Computed values

At the PBE level, MgCdZn2O4 (Cm) (remark: without LO-TO splitting) shows a top zone-centre optical mode of 533 1/cm.
At the PET-OMat-S (machine-learned potential) level, Ni3Cd2Sn2 (C2/m) (remark: without LO-TO splitting) shows a top zone-centre optical mode of 221 1/cm.
According to PBE, SnGe2N4 (P21/m) (remark: without LO-TO splitting) has a top zone-centre optical mode of 869 1/cm.
According to PBE, CoAgAl4 (R-3m) (remark: without LO-TO splitting) has a top zone-centre optical mode of 330 1/cm.
At the PET-OMat-S (machine-learned potential) level, TiNbRu2 (P4/mmm) (remark: without LO-TO splitting) shows a top zone-centre optical mode of 290 1/cm.
According to PET-OMat-S+D3(BJ) (machine-learned potential), TiSnPtSe6 (Cm) (remark: without LO-TO splitting) has a top zone-centre optical mode of 321 1/cm.
According to LDA, TiMoS4 (Cm) (remark: without LO-TO splitting) has a top zone-centre optical mode of 413 1/cm.
At the PBE level, Mn2ZnAl (P4/mmm) (remark: without LO-TO splitting) shows a top zone-centre optical mode of 308 1/cm.
According to PBE, In4GaAs2Sb3 (R3m) (remark: without LO-TO splitting) has a top zone-centre optical mode of 204 1/cm.
At the MACE-MPA-0 (machine-learned potential) level, Mg2CdZnO4 (P3m1) (remark: without LO-TO splitting) shows a top zone-centre optical mode of 567 1/cm.
According to PBE, PbCdSeTe (R3m) (remark: without LO-TO splitting) has a top zone-centre optical mode of 124 1/cm.
At the PET-OMat-S+D3(BJ) (machine-learned potential) level, InGa2Se3 (Cm) (remark: without LO-TO splitting) shows a top zone-centre optical mode of 286 1/cm.
According to PET-OMAD-S (machine-learned potential), Hf2Zr3C2N3 (Immm) (remark: without LO-TO splitting) has a top zone-centre optical mode of 602 1/cm.
At the PBE level, ordered W0.5Mo0.5Sb (P-6m2) (remark: without LO-TO splitting) shows a top zone-centre optical mode of 234 1/cm.
At the PET-OMAD-S (machine-learned potential) level, In2Al3P2As3 (R3m) (remark: without LO-TO splitting) shows a top zone-centre optical mode of 427 1/cm.
At the MACE-MPA-0 (machine-learned potential) level, MgCdZnO3 (Imm2) (remark: without LO-TO splitting) shows a top zone-centre optical mode of 534 1/cm.
At the bond-order (force field) level, ordered CdSe0.8Te0.2 (I-4m2) (remark: without LO-TO splitting) shows a top zone-centre optical mode of 226 1/cm.
According to LDA, ordered In0.5Ga0.5Se (R3m) (remark: without LO-TO splitting) has a top zone-centre optical mode of 271 1/cm.
At the PBEsol level, Sn2GeSi (R3m) (remark: without LO-TO splitting) shows a top zone-centre optical mode of 323 1/cm.
At the PBE level, ordered PtGe0.5Si0.5 (P21/m) (remark: without LO-TO splitting) shows a top zone-centre optical mode of 376 1/cm.
According to SevenNet-0 (machine-learned potential), YNbO4 (P21) (remark: without LO-TO splitting) has a top zone-centre optical mode of 733 1/cm. Measurements on YNbO4 (M fergusonite (monoclinic), C2/c) find a highest zone-centre phonon of 815 cm⁻¹ (powder, Raman-active modes only, Raman spectroscopy).
According to PBE, Zr3WRu2Si3 (Amm2) (remark: without LO-TO splitting) has a top zone-centre optical mode of 401 1/cm.
At the PET-MAD-S 1.6 (machine-learned potential) level, ZrTiCS (R3m) (remark: without LO-TO splitting) shows a top zone-centre optical mode of 561 1/cm.
According to PET-OMAD-S (machine-learned potential), GaVC2 (P3m1) (remark: without LO-TO splitting) has a top zone-centre optical mode of 701 1/cm.